SCAN predicts that InGa3Al2N6 [P3m1] (remark: doubtful: it includes the strain energy of another functional's geometry) has a heat of formation of -0.78 eV/atom. PBE+D4 gives MgCd2Zn3O6 [Cm] (remark: doubtful: it includes the strain energy of another functional's geometry) a heat of formation of -1.53 eV/atom. When SnS2 (P-3m1) is measured, the formation enthalpy is -40 kcal/mol (298 K). DFT (LDA) predicts that 2H-SnS2 [P-3m1] (remark: doubtful: it includes the strain energy of another functional's geometry) has a heat of formation of -0.52 eV/atom. DFT (r2SCAN) gives Cs2PbCdBr5Cl [Pmmm] a heat of formation of -1.60 eV/atom. Measurements on Li2S (Fm-3m) find a formation enthalpy of -441 kJ/mol, or -1.52 eV/atom (298 K). DFT-PBEsol predicts that cubic Li2S has a heat of formation of -1.35 eV/atom. r²SCAN+D4 gives Bi2Sb2STe5 [Pm] (remark: doubtful: it includes the strain energy of another functional's geometry) a heat of formation of -0.20 eV/atom. PBE+rVV10L gives In4ScAlN6 [P3m1] (remark: doubtful: it includes the strain energy of another functional's geometry) a heat of formation of -0.44 eV/atom. PET-OMat-S (machine-learned potential) predicts that Ta3Nb3C2N4 [Pm] has a heat of formation of -0.84 eV/atom. PBE+D3 predicts that BeGeAsP [I212121] has a heat of formation of -0.21 eV/atom. DFT-PBEsol gives HfTaB4 [Immm] a heat of formation of -0.91 eV/atom. MACE-MPA-0 (machine-learned potential) predicts that Mg3Cd3Se5S [P31m] has a heat of formation of -0.96 eV/atom. DFT-PBEsol gives Bi4Se4IBr3 [Pm] a heat of formation of -0.59 eV/atom.